Simulation summary

Q: What does RPBE + Boltzmann transport give for cubic Laves phase Al2La [Fd-3m] (remark: the same calculation in r2SCAN missed its lab check; the mean free path is too short for Boltzmann transport to be reliable)?
A: The electron mean free path λ at 295 K, from the ρλ product and the phonon-limited resistivity is 2.87 nm and the current-weighted average mean free path of electrons at 295 K is 3.40 nm.

Task: estimate the RPBE//rev-vdW-DF2 result for the reaction CH3C(CH3)OH* → CH3C(CH3)O* + H* on W(110).
Answer: energy barrier for the surface reaction from the adsorbed initial state 0.62 eV

Q: What does LAK ΔSCF on r2SCAN geometries give for an O atom (neighbours Zn at 1.89 Å (which has 4 O), Zn at 1.93 Å (4 O), Zn at 1.95 Å (4 O), Zn at 1.96 Å (4 O)) in a-InZnO (In:Zn = 1:3) (pristine structure from quench run 4) (remark: not checked against measurements; a learned potential made the glass)?
A: The O 1s BE shift vs. mean O BE of the defect-free film is -0.06 eV.

Q: What does transition-state theory on PBE0-D3(BJ) give for the gas-phase reaction TiCp(OMe)3 + H2O → TiCp(OH)(OMe)2 + MeOH (remark: not checked against measurements; the barrier from the reactants' complex may be much higher)?
A: The log10 of the pseudo-first-order rate coefficient (s⁻¹) at 200 °C under 100 Pa of the co-reactant is -2.0, the log10 of the pseudo-first-order rate coefficient (s⁻¹) at 300 °C under 100 Pa of the co-reactant is -1.3 and the log10 of the pseudo-first-order rate coefficient (s⁻¹) at 400 °C under 100 Pa of the co-reactant is -0.8.

Task: estimate the HSE06 at r2SCAN's lattice result for N on O's site next to interstitial H in bixbyite In2O3 [Ia-3] (charge 0, C1 symmetry, local vibrational mode: the 2nd highest of 4, a bend or wag of H across its bond to N).
Answer: harmonic vibrational wavenumber 1019 cm^-1

Q: What does DFT (r2SCAN) give for an In atom (neighbours O at 2.14, 2.15, 2.15, 2.19, 2.25 and 2.27 Å; nearest metal Zn at 2.97 Å; 2.95 Å from the defect) at interstitial H (charge 0; as H on metal; nearest metals Zn at 1.7 Å, Ga at 2.5 Å, In at 2.8 Å, Ga at 2.9 Å and In at 2.9 Å) in amorphous 3:2:1 indium-gallium-zinc oxide (remark: a learned potential made the glass; this method's Ga and In couplings were 30 to 70% too small in two measured radicals; the isotropic part lacks core polarization; this form is never the stable one in HSE06)?
A: The isotropic hyperfine interaction with the indium-115 nucleus is -50.3 MHz, the weakest principal hyperfine coupling to the indium-115 nucleus is -49.5 MHz, the ¹¹⁵In hyperfine interaction along the principal axis of second-strongest coupling is -49.7 MHz and the principal hyperfine parameter Aii of ¹¹⁵In (largest in magnitude) is -51.8 MHz.

Q: What does LAK on r2SCAN geometries give for an O atom (bonded to 1 Ga and 2 Zn; 3.01 Å from the defect) at an O vacancy (charge +2; the missing O was bonded to 1 Ga and 2 Zn; nearest metals Zn at 2.2 Å, Zn at 2.4 Å, Ga at 2.5 Å, Ga at 2.7 Å and Ga at 2.7 Å) in amorphous InGaZnO4 quenched at 270 K/ps (remark: such values missed their lab check; a learned potential made the glass; includes a lasting rearrangement of the glass)?
A: The ¹⁷O quadrupole coupling constant (C_Q) is 5.08 MHz.

Task: estimate the PBEsol on rescaled r2SCAN geometries result for a suspended (111)-oriented film, 3.06 nm in thickness, of titanium mononitride (TiN) [Fm-3m] (atomic layers: 25, termination: Ti on both faces).
Answer: density of states at the Fermi level 0.423 states/(eV atom)

Task: estimate the rev-vdW-DF2 with spin-orbit coupling result for a 3-layer stack of α-In2Se3 (fourfold side down) in AbBcA BaAcB AbBcA stacking (sites lettered from the bottom, anions in capitals) (remark: not checked against measurements; rough, as the gap is nearly or fully closed).
Answer: share of the CBM partial charge density in layer 2 from the bottom 3 % and share of the CBM partial charge density in layer 3 from the bottom 68 %

Q: What does hybrid DFT (HSE06) give for substitutional Si on an Hf site near the amorphous HfO2/amorphous InGaZnO4 interface (at a depth of 2.5 Å in amorphous HfO2 from interface 2, 6-fold coordinated by O) (remark: one site in one model; includes a wider rearrangement of the stack; this method missed its lab check)?
A: The trap energy ET − EV for the +2/0 transition, with respect to the a-InGaZnO4 valence band is 1.45 eV, the CTL (+2/0) depth below the a-InGaZnO4 CBM is 1.17 eV, the trap energy ET − EV for the +2/0 transition, with respect to the a-HfO2 valence band is 0.99 eV and the CTL (+2/0) depth below the a-HfO2 CBM is 4.57 eV.

Task: estimate the ωB97X-D3(BJ) result for gaseous Pt(CO)3 (name: tricarbonylplatinum).
Answer: zero-point energy 0.631 eV, smallest harmonic wavenumber 56 cm^-1 and harmonic wavenumber of the highest-frequency mode 2214 cm^-1

Task: estimate the DFT (r2SCAN) result for an In atom (bonded to 5 O; 3.98 Å from the defect) at an O vacancy holding one H (charge -1; as H on metal; the missing O was bonded to 1 In and 3 Zn; nearest metals In at 1.9 Å, Zn at 1.9 Å, Zn at 2.3 Å, Zn at 2.4 Å and Zn at 3.6 Å) in amorphous In-Zn oxide (In:Zn = 1:2) (remark: not checked against measurements; a learned potential made the glass; it may ionize in a larger cell; metals trap two of the electrons, and in HSE06 such forms are almost never as stable as charge +1; without the cell's charged background, about 0.2 eV higher per unit of positive charge; with the core hole its sign may differ).
Answer: ΔEB(In 1s, initial state) with respect to the pristine-film In average 0.37 eV and initial-state chemical shift of the In 1s XPS binding energy from the same atom's defect-free value 0.18 eV

Task: estimate the ωB97X-D3(BJ) result for gaseous PO2(OH) (name: hydroxodioxophosphorus).
Answer: Hirshfeld partial charge on phosphorus 0.65 e, Hirshfeld charge on each terminal O atom bonded to the central P -0.33 e and total Hirshfeld charge on the hydroxido ligand 0.03 e

Task: estimate the DFT (r2SCAN) result for a F interstitial adjacent to an Al-for-Ga substitution in gallium(III) nitride (GaN) (charge state +1).
Answer: 2-atom average of the Ga net atomic charge (Bader) at 3.3 Å from the defect center 1.62 e, Q_N (Bader, single atom at r = 3.3 Å from the defect centre) -1.71 e, Q_Ga (Bader, single atom at r = 3.4 Å from the defect centre) 1.61 e, 2-atom average of the N net atomic charge (Bader) at 3.5 Å from the defect center -1.60 e, 2-atom average of the Ga net atomic charge (Bader) at 3.5 Å from the defect center 1.60 e and Q_Ga (Bader, single atom at r = 5.3 Å from the defect centre) 1.61 e

Q: What does HSE06 on r2SCAN geometries give for an O atom (neighbours Ga at 1.84 Å (which has 4 O), Ga at 1.90 Å (5 O), Ga at 2.16 Å (4 O), Ga at 2.25 Å (5 O); 2.34 Å from the defect) at an O vacancy (charge +1; the missing O was bonded to 1 In, 2 Ga and 1 Zn; nearest metals Ga at 1.8 Å, Ga at 2.3 Å, In at 2.3 Å, Zn at 2.8 Å and Ga at 3.4 Å) in amorphous 2:3:1 indium-gallium-zinc oxide (remark: not checked against measurements; a learned potential made the glass; this form is never the stable one in HSE06)?
A: The ¹⁷O isotropic hyperfine coupling constant is -49.2 MHz, the principal value of A(¹⁷O) with the smallest magnitude is -40.1 MHz, the intermediate-magnitude principal value of the ¹⁷O hyperfine tensor is -40.5 MHz and the ¹⁷O hyperfine coupling Azz (largest-magnitude principal value) is -67.1 MHz.

Q: What does CCSD(T)//ωB97X-D3(BJ) give for the gas-phase ion-pair formation e⁻ + CrS3 → CrS2⁺ (rearranged) + S⁻ + e⁻ (remark: not checked against measurements; some of this molecule's thresholds have a large triples correction)?
A: The thermochemical reaction threshold ΔE(0 K) is 8.33 eV.